[LAK on r2SCAN geometries] amorphous form of InGaZnO₄, Ga atom (bonded to 4 O; to 5 O without the defect; 2.43 Å from the defect) at an O vacancy (charge 0; the missing O was bonded to 3 In and 1 Ga; nearest metals In at 1.8 Å, In at 2.0 Å, In at 2.2 Å, Ga at 2.4 Å and Ga at 3.3 Å) (remark: such values missed their lab check; a learned potential made the glass): ⁷¹Ga quadrupole coupling constant (C_Q) = 26.0 MHz